Calculated properties

With r2SCAN, we obtain for Cu$_2$MgSiS$_3$Se (Cm) a lowest optical phonon at the zone centre (negative if imaginary) of 76.51 cm⁻¹.
Calculations on CePdSb (P63/mmc) with PBEsol yield a lowest optical phonon at the zone centre (negative if imaginary) of -58.28 cm⁻¹.
Calculations on Pb3CdS4 (C2/m) with r2SCAN yield a lowest optical phonon at the zone centre (negative if imaginary) of 46.93 cm⁻¹.
With PBEsol, we obtain for GaZnAu$_2$Sr (I-4m2) a lowest optical phonon at the zone centre (negative if imaginary) of 54.81 cm⁻¹.
Calculations on AgTiB (Cmcm) (ε$_{biax}$ = -1.2% in the (100) plane) with MACE-MPA-0 (machine-learned potential) yield a lowest optical phonon at the zone centre (negative if imaginary) of 110.5 cm⁻¹.
Calculations on Al$_3$NiCo$_2$ (P4/mmm) with EAM (force field) yield a lowest optical phonon at the zone centre (negative if imaginary) of 124.5 cm⁻¹.
Calculations on Hf3ZrO (Pm-3m) with vdW-DF3-opt1 yield a lowest optical phonon at the zone centre (negative if imaginary) of 113.7 cm⁻¹.
With Stillinger-Weber (force field), we obtain for Zn$_2$Cd$_3$S$_4$Se (R3m) a lowest optical phonon at the zone centre (negative if imaginary) of 47.40 cm⁻¹.
With PBEsol, we obtain for TiSiC$_2$ (P6$_3$mc) (at a pressure of 5 GPa) a lowest optical phonon at the zone centre (negative if imaginary) of 102.4 cm⁻¹, a mean lattice thermal conductivity at 300 K of 69.30 W/(m K), a lattice thermal conductivity across the c axis at 300 K of 83.29 W/(m K), a lattice thermal conductivity along the c axis at 300 K of 41.31 W/(m K) and a mean lattice thermal conductivity at 300 K with a single isotope of each element of 73.36 W/(m K).
With HSE06, we obtain for LaYCuZn (P4mm) a lowest optical phonon at the zone centre (negative if imaginary) of 76.45 cm⁻¹.
With r2SCAN, we obtain for ε-triiron nitride a lowest optical phonon at the zone centre (negative if imaginary) of 82.69 cm⁻¹.
With HSE06, we obtain for D022 Pt$_3$V ([110] axis strained by +1.5%, remaining dimensions unchanged) a lowest optical phonon at the zone centre (negative if imaginary) of 79.95 cm⁻¹.
Calculations on Tl$_2$H$_2$I$_3$Br (Fmm2) (ε$_{biax}$ = -1% in the (001) plane) with HISS yield a lowest optical phonon at the zone centre (negative if imaginary) of -26.89 cm⁻¹.
Calculations on gallium niobate (GaNbO$_4$) (Cmcm) with PBEsol yield a lowest optical phonon at the zone centre (negative if imaginary) of 125.6 cm⁻¹, a mean electronic relative permittivity of 4.161 and a long-wavelength refractive index (mean over directions) of 2.040.
Calculations on WZrGeSi$_3$ (P4mm) with PET-OMAD-S (machine-learned potential) yield a lowest optical phonon at the zone centre (negative if imaginary) of 135.6 cm⁻¹.
With PBEsol, we obtain for Fe$_2$TlNaTe$_4$ (C2) a lowest optical phonon at the zone centre (negative if imaginary) of 18.92 cm⁻¹.
With r2SCAN, we obtain for GaFe$_2$ (I4/mcm) a lowest optical phonon at the zone centre (negative if imaginary) of 60.11 cm⁻¹.
With PET-OMAD-S (machine-learned potential), we obtain for AuSn2Sb (R-3m) (+3% biaxial strain in the (0001) plane) a lowest optical phonon at the zone centre (negative if imaginary) of 60.27 cm⁻¹.
Calculations on SrYCuSe3 (Cmcm) with PET-OMat-S (machine-learned potential) yield a lowest optical phonon at the zone centre (negative if imaginary) of 49.16 cm⁻¹.
With MACE-MPA-0 (machine-learned potential), we obtain for CaSr$_2$Se$_3$ (P-3m1) a lowest optical phonon at the zone centre (negative if imaginary) of 74.02 cm⁻¹.
With PBEsol, we obtain for Cr$_5$Te (Cmmm) (at a pressure of 8 GPa) a lowest optical phonon at the zone centre (negative if imaginary) of 89.82 cm⁻¹.
With PET-MAD-S 1.6+D3(BJ) (machine-learned potential), we obtain for Cd$_5$MgS$_3$Se$_3$ (P3m1) a lowest optical phonon at the zone centre (negative if imaginary) of 23.54 cm⁻¹.
With PET-MAD-S 1.6 (machine-learned potential), we obtain for Ga$_2$ScLa (P4/mmm) (uniaxial [001] strain of +0.5%) a lowest optical phonon at the zone centre (negative if imaginary) of 74.85 cm⁻¹.
Calculations on IrCo$_3$Sc$_2$ (R-3m) with PBEsol yield a lowest optical phonon at the zone centre (negative if imaginary) of 108.0 cm⁻¹.
With PBEsol, we obtain for InRbS$_2$ (I-4m2) a lowest optical phonon at the zone centre (negative if imaginary) of 65.40 cm⁻¹, a mean electronic relative permittivity of 4.979, a mean lattice thermal conductivity at 300 K of 2.244 W/(m K), a lattice thermal conductivity across the c axis at 300 K of 2.734 W/(m K), a lattice thermal conductivity along the c axis at 300 K of 1.265 W/(m K) and a mean lattice thermal conductivity at 300 K with a single isotope of each element of 2.258 W/(m K).
Calculations on PbSi4C2Ge3 (Imm2) with r2SCAN yield a lowest optical phonon at the zone centre (negative if imaginary) of 52.69 cm⁻¹.
With PET-OMat-S (machine-learned potential), we obtain for Al2CS (P-4m2) a lowest optical phonon at the zone centre (negative if imaginary) of 218.9 cm⁻¹.
Calculations on Pt$_5$Re (Cmmm) with HSE06 yield a lowest optical phonon at the zone centre (negative if imaginary) of 94.24 cm⁻¹.
Calculations on α-ThSi2-type lanthanum disilicide (I4$_1$/amd) with PET-OMat-S (machine-learned potential) yield a lowest optical phonon at the zone centre (negative if imaginary) of 107.8 cm⁻¹.
With PBEsol, we obtain for AuIr$_3$ (R-3m) (ε$_{biax}$ = +1% in the (0001) plane) a lowest optical phonon at the zone centre (negative if imaginary) of 63.46 cm⁻¹.
Calculations on Te$_4$Sb$_3$AsCl$_4$ (Cm) with rVV10 yield a lowest optical phonon at the zone centre (negative if imaginary) of 37.54 cm⁻¹.
With r2SCAN, we obtain for SrLi₂SiTe₄ (I222) a lowest optical phonon at the zone centre (negative if imaginary) of 52.71 cm⁻¹.